DFT results

compound  symmetry  system  functional  remark  result  experimental value
Hf5Pt3Si8  Pm, no. 6  on the lattice of Ti5Pt3Si8  PBEsol  -  mean density of states in a window of roughly ±0.4 eV centred on E_F 0.354 states/eV per atom  -
TaWMo2S8  P-6m2  -  r2SCAN  doubtful  mean density of states in a window of roughly ±0.4 eV centred on E_F 0.170 states/eV per atom  -
Mo2ZrN3  P-3m1, no. 164  +2% biaxial strain in the (0001) plane  PBE  -  mean density of states in a window of roughly ±0.4 eV centred on E_F 0.583 states/eV per atom; energy difference ΔE with respect to the unstrained lattice 14.47 meV per atom; average in-plane stress (tensile positive) 10.64 GPa  -
Ni7AuIn4  P-6m2, no. 187  -  LDA (VWN)  -  mean density of states in a window of roughly ±0.4 eV centred on E_F 0.675 states/eV per atom  -
Hf6O  P-31c  +1% biaxial strain in the (0001) plane  r2SCAN  -  mean density of states in a window of roughly ±0.4 eV centred on E_F 0.513 states/eV per atom; energy difference ΔE with respect to the unstrained lattice 3.348 meV per atom; average in-plane stress (tensile positive) 2.723 GPa  -
H3Cu2O3Cl  R-3m  -  r2SCAN  -  mean density of states in a window of roughly ±0.4 eV centred on E_F 0.415 states/eV per atom  -
CrSb  P63/mmc  started as wurtzite  AM05  -  mean density of states in a window of roughly ±0.4 eV centred on E_F 0.535 states/eV per atom; spin polarization around the Fermi energy 72.32 %; largest local magnetic moment (spin contribution) 3.374 μB  CrSb (hexagonal, P63/mmc): ordered moment 2.7 μB (for Cr, neutron diffraction)
TiWTa2  C2/m, no. 12  C2/m order with 67% unlike pairs  PBE  -  mean density of states in a window of roughly ±0.4 eV centred on E_F 1.287 states/eV per atom; energy relative to the C2/m ordering with 44% unlike pairs -8.672 meV per atom  -
PdPt3GeSi  Pmma, no. 51  -  r2SCAN  -  mean density of states in a window of roughly ±0.4 eV centred on E_F 0.399 states/eV per atom  -
Ag2In  Pmm2, no. 25  +1.2% biaxial strain in the (100) plane  PBE  -  mean density of states in a window of roughly ±0.4 eV centred on E_F 0.299 states/eV per atom; average in-plane stress (tensile positive) 1.187 GPa  -
Nb2MnCo3  P6_3/mmc, no. 194  -  r2SCAN  -  mean density of states in a window of roughly ±0.4 eV centred on E_F 1.223 states/eV per atom; spin polarization around the Fermi energy -1.35 %; largest local magnetic moment (spin contribution) 2.806 μB  -
Ti4Ir7Co  C2/m  on the lattice of Sc4Ir7Co  BLYP  -  mean density of states in a window of roughly ±0.4 eV centred on E_F 1.325 states/eV per atom  -
Ti3Nb3Al2C4  P3m1, no. 156  +2% uniaxial strain along [11-20], other dimensions held  PBEsol  -  mean density of states in a window of roughly ±0.4 eV centred on E_F 0.331 states/eV per atom; energy difference ΔE with respect to the unstrained lattice 5.265 meV per atom; longitudinal stress in uniaxial tension (+) or compression (−) 6.851 GPa  -
Ti3Cu2Al  Pmmn  -  PW91  -  mean density of states in a window of roughly ±0.4 eV centred on E_F 0.627 states/eV per atom  -
NbW2MoS8  P3m1  -3% biaxial strain in the (0001) plane, other dimensions held  LDA  -  mean density of states in a window of roughly ±0.4 eV centred on E_F 0.193 states/eV per atom  -
CaMnSnO4  Imma, no. 74  +1% uniaxial strain along [100]  PBE  doubtful  mean density of states in a window of roughly ±0.4 eV centred on E_F 0.089 states/eV per atom; spin polarization around the Fermi energy 60.76 %  -
EuZnAlP2  P2/m, no. 10  -  PBEsol  doubtful  mean density of states in a window of roughly ±0.4 eV centred on E_F 0.489 states/eV per atom; spin polarization around the Fermi energy 44.71 %  -
Cr5FeSe3Te3  P3m1  -1% biaxial strain in the (0001) plane  PBEsol  -  mean density of states in a window of roughly ±0.4 eV centred on E_F 0.745 states/eV per atom; spin polarization around the Fermi energy 19.71 %; largest local magnetic moment (spin contribution) 3.167 μB; energy difference ΔE with respect to the unstrained lattice 1.443 meV per atom; average in-plane stress (tensile positive) -1.158 GPa  -
Ti3AlB2  P6_3/mmc, no. 194  -  PBE+SOC  -  mean density of states in a window of roughly ±0.4 eV centred on E_F 0.669 states/eV per atom  -
W2VN3  Pmn2_1, no. 31  on the lattice of Nb2VN3  PBE  -  mean density of states in a window of roughly ±0.4 eV centred on E_F 0.555 states/eV per atom  -
SrLaCuO4  Cmmm, no. 65  -0.8% biaxial strain in the (001) plane  LDA+U  -  mean density of states in a window of roughly ±0.4 eV centred on E_F 0.268 states/eV per atom  -
Pt8Ge3Si  Pmm2, no. 25  -  PBEsol  -  mean density of states in a window of roughly ±0.4 eV centred on E_F 0.437 states/eV per atom  -
Ru8N5  P4/mmm, no. 123  on the lattice of Ta8N5  LDA  -  mean density of states in a window of roughly ±0.4 eV centred on E_F 1.414 states/eV per atom; largest local magnetic moment (spin contribution) 0.000 μB  -
NbPt3S6Se2  P2/m, no. 10  -  optB88-vdW  doubtful  mean density of states in a window of roughly ±0.4 eV centred on E_F 0.349 states/eV per atom  -